Within r²SCAN+rVV10, the (100) surface of RbAgO2 (Cmcm) (7.0 Å film) is found to have an ionization energy of 4.11 eV. A neutral Se-on-Te antisite in a sheet of Hf3S2SeTe3 (36-atom cell) was studied in DFT (LDA), where its ionization energy equals 5.03 eV. Within DFT-PBEsol, the trigonal SrFeO6I(11-20) surface (P312) (7.8 Å thin film) (remark: not the ground state; doubtful: the cell isn't fully relaxed) is found to have an ionization energy of 5.69 eV. Within DFT-PBEsol, the orthorhombic BaZnSe2(001) surface (Pnma) (22.8 Å thin film) is found to have an ionization energy of 4.97 eV. Within BLYP+D3(BJ), the orthorhombic RbCa2Cl5(100) surface (Immm) (8.4 Å thin film) is found to have an ionization energy of 6.23 eV. The (11-20) surface of PdPbF6 (R-3m) (11.0 Å film) was studied in HSE12s, where its ionization energy equals 10.44 eV. Within DFT-PBEsol, the trigonal BaFeTeO6(11-20) surface (P312) (5.1 Å thin film) is found to have an ionization energy of 6.42 eV. Within HSE06+D3, a free-standing 2D crystal of triclinic KC2N5H4O6 (P1) (2-layer) (remark: doubtful) is found to have an ionization energy of 6.24 eV. A free-standing 2D crystal of monoclinic ordered Sn0.6Ge0.4S0.4Se1.6 (Cm) (2-layer) was studied in TASK (remark: doubtful), where its ionization energy equals 6.26 eV. The (100) surface of SrLa2S2F4 (I4/mmm) (6.0 Å film) was studied in DFT-PBEsol, where its ionization energy equals 4.41 eV. Within WC, the rhombohedral ordered Mg0.25Cd0.25Hg0.5Te(11-20) surface (R3m) (9.2 Å thin film) is found to have an ionization energy of 5.17 eV. A thin film exposing the (10-10) face of Cs2LaAgI6 (≈7 Å thick, I → Br substitution at the outermost I sites) was studied in DFT-HSE06, where its ionization energy equals 5.77 eV.